DFT results

- amorphous InGaZnO4 (a-InGaZnO4), Ga atom (neighbours O at 1.89, 1.94, 1.97 and 1.97 Å; H at 1.69 Å; nearest metal In at 3.00 Å; 1.69 Å from the defect) at an O vacancy holding one H (charge +1; as H on metal; the missing O was bonded to 2 In, 1 Ga and 1 Zn; nearest metals Ga at 2.0 Å, In at 2.3 Å, Zn at 2.3 Å, In at 2.4 Å and Zn at 3.3 Å): LAK on r2SCAN geometries (remark: such values missed their lab check; a learned potential made the glass) quadrupole coupling C_Q of ⁷¹Ga -7.8 MHz, field-gradient asymmetry η 0.73
- AlAs, Sn dopant on an Al site, charge +1, no free-carrier scattering, 1e20 defects/cm³: PBEsol (partly with r2SCAN force constants) + T-matrix and Boltzmann transport (remark: the same calculation in r2SCAN missed its lab check on dopants that give free carriers; the defect's scattering is probably a little low) mean phonon-defect scattering rate (0.5 THz) 0.034 ns⁻¹, mean phonon-defect scattering rate (1 THz) 0.86 ns⁻¹, mean phonon-defect scattering rate (1.5 THz) 12 ns⁻¹, mean phonon-defect scattering rate (2 THz) 100 ns⁻¹, mean phonon-defect scattering rate (3 THz) 39 ns⁻¹, mean phonon-defect scattering rate (4 THz) 27 ns⁻¹
- the reaction CHCHCCCH* → CHCHCCC* + H* on Ni/Si-terminated NiSi(111): harmonic transition-state theory on optB88-vdW//rev-vdW-DF2 (remark: the same calculation in rev-vdW-DF2 missed its lab check on barriers) log10 of the forward rate constant in s⁻¹ (200 °C) -6.5, log10 of the forward rate constant in s⁻¹ (300 °C) -3.0, log10 of the forward rate constant in s⁻¹ (400 °C) -0.5, log10 of the backward rate constant in s⁻¹ (300 °C, per site at unit coverages) 0.9
- gas-phase ion-pair formation e⁻ + InH2(NHtBu) → InH(NHtBu)⁺ + H⁻ + e⁻: r2SCAN-D4//ωB97X-D3(BJ) (remark: not checked against measurements) thermochemical threshold energy at 0 K 8.50 eV
- amorphous Ta2O5 surface with an OH density of 4.7 nm⁻², reaction [C4H9O3P]H* + Ru(EtCp)2 → [C4H9O3P]Ru(EtCp)* + EtCpH (Ru(EtCp)2 = bis(ethylcyclopentadienyl)ruthenium) at a full inhibitor layer of butylphosphonic acid (bound by BuPO3H2 + OH* → PC4H10O3* + H2O; 4.7 per nm²), less one molecule per cell,, 1.27 nm² cell, gas at 10 Pa: transition-state theory on ωB97M-V//r2SCAN+rVV10 (remark: not checked against measurements; from a constrained structure, not a true saddle; one patch of a glass that a learned potential made; the reference layer relaxed to a lower form; the separated products may be too high; the slab has a lower form; with estimated vibrations) log10 of the net rate per site in s⁻¹, ignoring competing reactions (150 °C) -17.3, log10 of the net rate per site in s⁻¹, ignoring competing reactions (250 °C) -13.2, log10 of the net rate per site in s⁻¹, ignoring competing reactions (350 °C) -10.4
- amorphous oxide of Ga and Zn in the atomic ratio 1:1, O atom (neighbours Ga at 1.83 Å (which has 3 O), Ga at 1.84 Å (4 O), Zn at 2.00 Å (4 O); 3.09 Å from the defect) at an O vacancy (charge +1; the missing O was bonded to 2 Ga and 1 Zn; nearest metals Ga at 1.8 Å, Ga at 1.9 Å, Zn at 2.6 Å, Ga at 3.5 Å and Ga at 3.8 Å): DFT-r2SCAN (remark: a learned potential made the glass; this form is never the stable one in HSE06) net s spin on the atom (in its PAW sphere) 0.003 electrons, net p spin on the atom (in its PAW sphere) 0.042 electrons
- AsGa, As on the Ga site, net spin 0 μB at charge +2 and 1 μB at charge +1: DFT-r2SCAN (remark: such values missed their lab check) relaxation energy (charge +2, from the geometry of charge +1) 0.14 eV, Huang Rhys factor (charge +2, from the geometry of charge +1) 7.0, effective phonon energy (charge +2, along the +2/+1 configuration coordinate) 19 meV, relaxation energy (charge +1, from the geometry of charge +2) 0.15 eV, Huang Rhys factor (charge +1, from the geometry of charge +2) 7.4, effective phonon energy (charge +1, along the +2/+1 configuration coordinate) 19 meV
- pristine (-111) facet of m-HfO2, surface O atom (bonded to 2 Hf, and to Si of the adsorbate; 0.1 Å above the adsorbate-free surface's top heavy atom) beside reacted SiH4 (split into SiH3 (on O) and H (on Hf)), coverage 0.76 per nm²: PBEsol ΔSCF on r2SCAN+rVV10 geometries (remark: its lab check passed, but had no case like this; other products may be lower) core-level O 1s binding energy (from the vacuum level of the adsorbate-free surface, calibrated to one measured line) 536.03 eV, core-level O 1s binding-energy shift (relative to the substrate's own line) 0.38 eV
- reaction Mo((CH3)3CN)2(NH2)* → Mo((CH3)3CNH)((CH3)3CN)(NH)* on Mo/N-terminated β-Mo2N(001): r2SCAN+rVV10//rev-vdW-DF2 (remark: this method puts whole depositions too far uphill; the program warned about an electronic state) reaction energy (each species adsorbed separately) 0.26 eV
- gaseous IrH(PF3)4, name: hydridotetrakis(trifluorophosphine)iridium: B2GP-PLYP-D3(BJ)//ωB97X-D3(BJ) (remark: not checked against measurements) vertical ionization energy 9.61 eV, adiabatic ionization energy 8.36 eV, adiabatic electron affinity 0.81 eV, anion vertical detachment energy 3.83 eV
- gaseous SiH2(OEt)2, name: diethoxysilane: r2SCAN-D4//ωB97X-D3(BJ) (remark: not checked against measurements) vertical ionization energy 9.63 eV, adiabatic ionization energy 9.21 eV
- a free-standing (010) film of 7 cation layers cut from monoclinic (P21/c) ZrO2, bare: r2SCAN on r2SCAN+rVV10 geometries (remark: not checked against measurements) surface energy (mean of both faces) 1.42 J/m², energy relative to the bulk monoclinic (P21/c) phase 339.1 meV per cation, magnitude of the difference between its faces' vacuum levels 0.00 eV
- Cu/W(211) (single adatom): transition-state theory on r2SCAN+rVV10 with PBEsol's prefactor (remark: this method missed its lab check on barriers; the program warned about an electronic state; the slab's magnetism may be an artefact) rate per path of hopping in the easiest direction (25 °C) 1.3e+06 s⁻¹, rate per path of hopping in the easiest direction (100 °C) 2.4e+07 s⁻¹, rate per path of hopping in the easiest direction (250 °C) 6.4e+08 s⁻¹, rate per path of hopping in the easiest direction (400 °C) 3.9e+09 s⁻¹
- Cu (space group Fm-3m), randomly placed P atoms on Cu sites, 2.9 per 100 lattice sites: DFT-PBEsol density 9.17 g/cm³, volume change from the perfect crystal with as many sites (uncertain by 0.5 points or more) 0.6 %
- gaseous Ir(O2CH)⁻, doublet, rearranged, anion of: (formato)iridium: PBE0-D3(BJ)//ωB97X-D3(BJ) (remark: a ground state's spin is unsure) electronic energy of the quartet relative to the doublet 0.00 eV
- reaction Al(EtCp)Cl2* → Al(EtCp)Cl* + Cl* on Al-terminated RuAl(100): harmonic transition-state theory on RPBE//rev-vdW-DF2 (remark: the saddle has no imaginary mode on a rigid slab) log10 of the forward rate constant in s⁻¹ (200 °C) 10.8, log10 of the forward rate constant in s⁻¹ (300 °C) 11.3, log10 of the forward rate constant in s⁻¹ (400 °C) 11.7, log10 of the backward rate constant in s⁻¹ (300 °C, per site at unit coverages) 10.5, log10 of the reaction probability per collision from the gas (300 °C) -0.1
- gaseous GeH2I2, name: diiodogermane: B2GP-PLYP-D3(BJ)//ωB97X-D3(BJ) (remark: not checked against measurements; probably a little low, as the bonds to iodine come out too short) vertical electron affinity 0.31 eV, anion vertical detachment energy 2.68 eV
- TiN (space group Fm-3m), free-standing 1.48 nm thick (100) film, 7 atomic layers, 300 K, current along [001]: RPBE on rescaled r2SCAN geometries (remark: not checked against measurements) ballistic conductance per width 21.5 G₀/nm, ballistic conductance per cross-sectional area 1.12 ×10¹⁵ S/m², ratio to the bulk's ballistic conductance per area 1.02, ratio to the bulk's conductivity (at the same constant relaxation time) 0.910
- reactant adduct in the vapor-phase protolysis step MoO2F2 + HCOOH → MoO2(HCOO)F + HF, singlet: ωB97M-V//ωB97X-D3(BJ) (remark: not checked against measurements) enthalpy at 298 K relative to the separated reactants -60.4 kJ/mol
- Hf0.5Zr0.5O2:Ga (Pca2₁, 6.25% cation-site substitution, 1.56% of O sites vacant for charge balance), (001) film at 0% biaxial strain, one quasi-random Hf15Zr15Ga2O63 cell: DFT-PBEsol (remark: not checked against measurements) mean static permittivity (at fixed strain) 25.7, static permittivity normal to the film (at fixed strain) 28.9, mean optical permittivity 5.26, static permittivity along the long axis a (at fixed strain) 21.5, static permittivity along b (at fixed strain) 26.9, static permittivity along the polar axis c (at fixed strain) 28.9
- CZr (space group Fm-3m, no. 225), Ru dopant on a C site, rich limits set by the pure elements or spontaneous vacancies, ignoring other compounds: PBEsol on r2SCAN geometries (remark: not checked against measurements) solution energy (Zr-rich, Ru from bulk Ru) 5.36 eV, solution energy (C-rich, Ru from bulk Ru) 6.33 eV
- gas-phase dissociative electron attachment e⁻ + MoO2(acac)2 → MoO2(acac) + acac⁻, acac: acetylacetonato: r2SCAN-D4//ωB97X-D3(BJ) (remark: not checked against measurements) thermochemical threshold energy at 0 K 0.62 eV
- gaseous AlH2(MeCp), 10 Pa in 100 Pa of N2: unimolecular rate theory on ωB97M(2)//PBE0-D3(BJ) (remark: the same calculation in ωB97M-V missed its lab check on main-group rates) log10 of an upper bound on the total one-step unimolecular decomposition rate in s⁻¹ (100 °C) -14.9, log10 of an upper bound on the total one-step unimolecular decomposition rate in s⁻¹ (200 °C) -9.0, log10 of an upper bound on the total one-step unimolecular decomposition rate in s⁻¹ (300 °C) -5.1, log10 of an upper bound on the total one-step unimolecular decomposition rate in s⁻¹ (400 °C) -2.4, temperature at which an upper bound on the total one-step unimolecular decomposition rate reaches 0.01 s⁻¹ 415 °C
- amorphous In-Ga-Zn-O (In:Ga:Zn = 10:1:1), In atom (neighbours O at 2.03, 2.10, 2.19 and 2.31 Å; H at 1.85 Å; nearest metal Ga at 3.16 Å; 1.85 Å from the defect) at an O vacancy holding one H (charge +1; as H on metal; the missing O was bonded to 4 In; nearest metals In at 2.0 Å, In at 2.3 Å, In at 2.6 Å, In at 2.7 Å and Ga at 3.4 Å): HSE06 ΔSCF on r2SCAN geometries (remark: not checked against measurements; a learned potential made the glass; without the cell's charged background, about 0.2 eV higher per unit of positive charge) core-level In 3d binding-energy shift (relative to its element's mean in the defect-free film) 0.22 eV